Simulation summary

gallium indium nitride Ga2InN3 (space group P-3m1), Cd_In, 1 of 4 replaced
functional: HSE06 hybrid DFT
computed widest gap in the density of states around EF: 0.845 eV
computed HOMO-LUMO gap: 0.000 eV
total spin moment ms of the cell: 0.994 Bohr magnetons
maximum site-projected spin moment: 0.097 Bohr magnetons

tungsten oxide WO3 (space group Pm-3m)
functional: HSE06 hybrid DFT
computed widest gap in the density of states around EF: 1.447 eV
computed HOMO-LUMO gap: 1.447 eV
lab value: WO3 (phase not stated): band gap 2.7 eV (indirect, approximate)

indium gallium sulfide InGaS2 (space group P6_3mc), with +1.5% equibiaxial strain applied parallel to (0001)
functional: HSE03
computed widest gap in the density of states around EF: 1.418 eV
computed HOMO-LUMO gap: 1.418 eV

Al2AsSb (space group R3m), neutral Sb_Al (next to 3 As and 1 Sb), 28-atom simulation cell
functional: HSE06@PBE
computed widest gap in the density of states around EF: 1.014 eV
computed HOMO-LUMO gap: 1.014 eV

Al5PAs4 (space group R3m), S_P, 1 of 4 replaced
functional: WC
computed widest gap in the density of states around EF: 1.001 eV
computed HOMO-LUMO gap: 0.000 eV

zinc tin oxide ZnSnO3 (space group C2/m), Ga_Sn, 25% Ga-doped
functional: GGA-PBE
computed widest gap in the density of states around EF: 1.789 eV
computed HOMO-LUMO gap: 0.000 eV
lab value: ZnSnO3 (phase not stated): band gap 3.5 eV (1e+20 carriers per cm³)

TiGeO4 (space group I4_1/a)
functional: GGA-PBEsol
computed widest gap in the density of states around EF: 2.647 eV
computed HOMO-LUMO gap: 2.647 eV

gallium aluminum antimonide GaAl4Sb5 (space group Cm)
functional: r2SCAN+rVV10
computed widest gap in the density of states around EF: 1.331 eV
computed HOMO-LUMO gap: 1.331 eV
lab value: Al0.8Ga0.2Sb (alloy, F-43m): band gap 1.49 eV (300 K, cast ingot, p-type 8.6e17 to 2.8e18 cm-3, optical)

C (space group Fd-3m), Ge_C, 1 of 54 replaced
functional: GGA-PBEsol
computed widest gap in the density of states around EF: 3.545 eV
computed HOMO-LUMO gap: 3.545 eV
lab value: undoped C (diamond, Fd-3m): band gap 5.5 eV (bulk)

ZnHgSSe (space group R3m)
functional: RPBE
computed widest gap in the density of states around EF: 0.436 eV
computed HOMO-LUMO gap: 0.436 eV

tin lead telluride SnPbTe2 (space group R-3m), Se_Te, 1 of 14 replaced
functional: r2SCANh
computed widest gap in the density of states around EF: 0.897 eV
computed HOMO-LUMO gap: 0.897 eV

Ge3Si3N8 (space group Pm), O_N (site 6 of 8), 6.25% O-doped
functional: PBEsol+D3
computed widest gap in the density of states around EF: 2.123 eV
computed HOMO-LUMO gap: 0.000 eV

In3AlS6 (space group R3), Sn substituting for In (site 1 of 3), 1 in 9
functional: PBE0
computed widest gap in the density of states around EF: 1.168 eV
computed HOMO-LUMO gap: 0.000 eV

2H-MoS2, neutral S_Mo, 24-atom supercell at +1% (0001) epitaxial strain
functional: HSE06 hybrid DFT
remark: doubtful
computed widest gap in the density of states around EF: 0.496 eV

MgHgS2 (space group R3m), N substituting for S (next to 1 Hg and 3 Mg), under +1.5% of biaxial strain in the (0001) plane ({111} on the underlying cubic axes), 25% N
functional: DFT-LDA
computed widest gap in the density of states around EF: 0.254 eV
computed HOMO-LUMO gap: 0.254 eV

SnSiO4 (space group Cmmm), biaxially strained by +1.5% in the (010) plane (tetragonal {110})
functional: HSE06@PBE
computed widest gap in the density of states around EF: 3.626 eV
computed HOMO-LUMO gap: 3.626 eV